{"compound": "amorphous In-Ga-Zn-O (In:Ga:Zn = 4:1:1)", "system": "In atom (bonded to 5 O; 3.76 Å from the defect) at an O vacancy holding one H (charge -1; as H on metal; the missing O was bonded to 4 In; nearest metals In at 1.8 Å, In at 2.1 Å, In at 2.5 Å, In at 2.5 Å and Ga at 3.4 Å)", "method": "HSE06 on r2SCAN geometries", "remark": "such values missed their lab check, which had only other elements; a learned potential made the glass; it may ionize in a larger cell; metals trap two of the electrons, and in HSE06 such forms are almost never as stable as charge +1", "quadrupole coupling C_Q of ¹¹⁵In [MHz]": 253}
{"compound": "amorphous indium-gallium oxide (1:5 In:Ga)", "system": "In atom (bonded to 5 O; to 6 O without the defect; 2.52 Å from the defect) at an O vacancy (charge +2; the missing O was bonded to 1 In and 2 Ga; nearest metals Ga at 1.7 Å, Ga at 2.3 Å, In at 2.5 Å, Ga at 3.0 Å and Ga at 3.2 Å)", "method": "r2SCAN", "remark": "such values missed their lab check, which had only other elements; a learned potential made the glass", "quadrupole coupling C_Q of ¹¹⁵In [MHz]": 256, "field-gradient asymmetry η": 0.37}
{"compound": "amorphous In-Ga-Zn-O (In:Ga:Zn = 3:1:2)", "system": "In atom (with a share of the trapped electrons; neighbours O at 2.12, 2.23, 2.33, 2.47 and 2.53 Å; nearest metal In at 3.02 Å; 4.18 Å from the defect) at interstitial H (charge -1; as a hydroxyl; nearest metals Zn at 2.4 Å, Zn at 2.5 Å, Ga at 2.9 Å, Ga at 3.2 Å and In at 3.3 Å)", "method": "LAK on r2SCAN geometries", "remark": "such values missed their lab check, which had only other elements; a learned potential made the glass; it may ionize in a larger cell; metals trap two of the electrons, and in HSE06 such forms are almost never as stable as charge +1; includes a lasting rearrangement of the glass", "quadrupole coupling C_Q of ¹¹⁵In [MHz]": -370, "field-gradient asymmetry η": 0.46}
{"compound": "amorphous In-Ga-Zn oxide (In:Ga:Zn = 2:3:1)", "system": "In atom (neighbours O at 2.08, 2.12, 2.15 and 2.30 Å; H at 1.82 Å; nearest metal Ga at 3.18 Å; 1.82 Å from the defect) at an O vacancy holding two H (charge 0; as two H on metals; the missing O was bonded to 2 In and 2 Ga; nearest metals Ga at 2.2 Å, In at 2.3 Å, In at 2.4 Å, Ga at 2.5 Å and In at 3.4 Å)", "method": "HSE06 on r2SCAN geometries", "remark": "such values missed their lab check, which had only other elements; a learned potential made the glass", "quadrupole coupling C_Q of ¹¹⁵In [MHz]": 143, "field-gradient asymmetry η": 0.48}
{"compound": "amorphous In-Ga-Zn-O (In:Ga:Zn = 1:4:1)", "system": "In atom (with a share of the trapped electrons; neighbours O at 2.03, 2.14 and 2.19 Å; nearest metal Ga at 2.53 Å; 3.4 Å from the defect) at interstitial H (charge -1; as a hydroxyl; nearest metals Ga at 2.5 Å, Ga at 2.7 Å, In at 2.7 Å, In at 2.7 Å and Zn at 2.8 Å)", "method": "LAK on r2SCAN geometries", "remark": "such values missed their lab check, which had only other elements; a learned potential made the glass; metals trap two of the electrons, and in HSE06 such forms are almost never as stable as charge +1; includes a lasting rearrangement of the glass", "quadrupole coupling C_Q of ¹¹⁵In [MHz]": -422, "field-gradient asymmetry η": 0.69}
{"compound": "amorphous In-Zn oxide (In:Zn = 2:1)", "system": "In atom (bonded to 4 O; 3.61 Å from the defect) at an O vacancy holding one H (charge +1; as H on metal; the missing O was bonded to 3 In and 1 Zn; nearest metals In at 2.1 Å, In at 2.2 Å, In at 2.5 Å, Zn at 2.7 Å and In at 3.6 Å)", "method": "r2SCAN", "remark": "such values missed their lab check, which had only other elements; a learned potential made the glass; includes a lasting rearrangement of the glass; the sign means little, as η is near 1", "quadrupole coupling C_Q of ¹¹⁵In [MHz]": -252, "field-gradient asymmetry η": 0.99}
{"compound": "low-density a-InGaZnO₄ model with ρ = 5.53 g·cm⁻³", "system": "In atom (bonded to 6 O; 3.98 Å from the defect) at interstitial H (charge +1; as a hydroxyl; nearest metals Ga at 2.3 Å, Zn at 2.3 Å, Zn at 2.7 Å, Ga at 2.8 Å and In at 3.0 Å)", "method": "HSE06 on r2SCAN geometries", "remark": "such values missed their lab check, which had only other elements; a learned potential made the glass", "quadrupole coupling C_Q of ¹¹⁵In [MHz]": 120}
{"compound": "In₂O₃ (amorphous)", "system": "In atom (bonded to 6 O; 3.24 Å from the defect) at two interstitial H from a split H2 (charge 0; as one H on metal and a hydroxyl; the metals nearest to either H are In at 1.9 Å, In at 2.1 Å, In at 2.6 Å, In at 2.6 Å and In at 3.1 Å)", "method": "r2SCAN", "remark": "such values missed their lab check, which had only other elements; a learned potential made the glass; includes a lasting rearrangement of the glass; the sign means little, as η is near 1", "quadrupole coupling C_Q of ¹¹⁵In [MHz]": 147, "field-gradient asymmetry η": 0.92}
{"compound": "amorphous indium-zinc oxide (5:1 In:Zn)", "system": "In atom (bonded to 5 O; to 6 O without the defect; 3.11 Å from the defect) at interstitial H (charge -1; as a hydroxyl; nearest metals Zn at 2.5 Å, In at 2.7 Å, In at 2.9 Å, In at 2.9 Å and In at 3.1 Å)", "method": "r2SCAN", "remark": "such values missed their lab check, which had only other elements; a learned potential made the glass; it may ionize in a larger cell; metals trap two of the electrons, and in HSE06 such forms are almost never as stable as charge +1; includes a lasting rearrangement of the glass", "quadrupole coupling C_Q of ¹¹⁵In [MHz]": -262, "field-gradient asymmetry η": 0.79}
{"compound": "amorphous In-Ga-Zn oxide (In:Ga:Zn = 3:2:1)", "system": "In atom (bonded to 6 O and 1 H; to 6 O without the defect; 2.32 Å from the defect) at interstitial H (charge -1; as H on metal; nearest metals Ga at 1.5 Å, In at 2.3 Å, Ga at 3.4 Å, Ga at 3.7 Å and Zn at 3.8 Å)", "method": "r2SCAN", "remark": "such values missed their lab check, which had only other elements; a learned potential made the glass; usually not the lowest form at this charge; includes a lasting rearrangement of the glass; the sign means little, as η is near 1", "quadrupole coupling C_Q of ¹¹⁵In [MHz]": -151, "field-gradient asymmetry η": 0.93}
{"compound": "amorphous indium-gallium oxide (1:2 In:Ga)", "system": "In atom (bonded to 5 O; to 6 O without the defect; 3.64 Å from the defect) at an O vacancy (charge 0; the missing O was bonded to 1 In and 2 Ga; nearest metals Ga at 1.7 Å, In at 1.8 Å, Ga at 2.4 Å, Ga at 3.4 Å and Ga at 3.4 Å)", "method": "LAK on r2SCAN geometries", "remark": "such values missed their lab check, which had only other elements; a learned potential made the glass; it may ionize in a larger cell", "quadrupole coupling C_Q of ¹¹⁵In [MHz]": 228}
{"compound": "amorphous In-Zn oxide (In:Zn = 1:1)", "system": "In atom (bonded to 6 O; 3.97 Å from the defect) at interstitial H (charge -1; as H on metal; nearest metals In at 1.8 Å, Zn at 2.6 Å, In at 3.1 Å, Zn at 3.1 Å and Zn at 3.1 Å)", "method": "LAK on r2SCAN geometries", "remark": "such values missed their lab check, which had only other elements; a learned potential made the glass; usually not the lowest form at this charge; the sign means little, as η is near 1", "quadrupole coupling C_Q of ¹¹⁵In [MHz]": -70}
{"compound": "amorphous indium-gallium oxide (2:1 In:Ga)", "system": "In atom (bonded to 5 O at 2.10 to 2.17 Å), sample 7, generated by quenching, no defect introduced", "method": "r2SCAN", "remark": "such values missed their lab check, which had only other elements; a learned potential made the glass", "quadrupole coupling C_Q of ¹¹⁵In [MHz]": 220, "field-gradient asymmetry η": 0.30}
{"compound": "amorphous In-Ga-Zn-O (In:Ga:Zn = 1:2:1)", "system": "In atom (bonded to 5 O; to 6 O without the defect; 2.89 Å from the defect) at an O vacancy (charge 0; the missing O was bonded to 1 In and 2 Ga; nearest metals Ga at 1.5 Å, Ga at 1.8 Å, In at 2.9 Å, In at 2.9 Å and Zn at 3.2 Å)", "method": "r2SCAN", "remark": "such values missed their lab check, which had only other elements; a learned potential made the glass", "quadrupole coupling C_Q of ¹¹⁵In [MHz]": 336, "field-gradient asymmetry η": 0.81}
{"compound": "amorphous In-Ga-Zn-O (In:Ga:Zn = 1:3:6)", "system": "In atom (bonded to 6 O; 3.45 Å from the defect) at an O vacancy (charge +2; the missing O was bonded to 1 Ga and 3 Zn; nearest metals Zn at 2.0 Å, Zn at 2.0 Å, Ga at 2.2 Å, Zn at 2.8 Å and Ga at 3.0 Å)", "method": "LAK on r2SCAN geometries", "remark": "such values missed their lab check, which had only other elements; a learned potential made the glass; includes a lasting rearrangement of the glass", "quadrupole coupling C_Q of ¹¹⁵In [MHz]": 233}
{"compound": "amorphous In-Ga-Zn-O (In:Ga:Zn = 2:1:3)", "system": "In atom (bonded to 6 O; 2.67 Å from the defect) at interstitial H (charge +1; as a hydroxyl; nearest metals Zn at 2.4 Å, Ga at 2.4 Å, In at 2.4 Å, Zn at 2.6 Å and In at 2.7 Å)", "method": "r2SCAN", "remark": "such values missed their lab check, which had only other elements; a learned potential made the glass; includes a lasting rearrangement of the glass", "quadrupole coupling C_Q of ¹¹⁵In [MHz]": 222, "field-gradient asymmetry η": 0.29}